Computed values

PBEsol gives PrAu3In2 [P-3m1] a volume of 21.5 Å³/atom.
r²SCAN predicts that Sc₂In₂N [R-3m] has a volume of 19.0 Å³/atom.
r2SCAN+rVV10 gives BaSn₇S₈ [R3] a volume of 27.0 Å³/atom.
HSE06+D3 gives Ca₂MgBe₂P₂S₂ [P-3m1] a volume of 17.0 Å³/atom.